Calculated properties

Ge6Se8Sn (space group R-3, No. 148), atomically thin sheet, 2 layers; DFT-LDA; E_vac − E_CBM 4.92 eV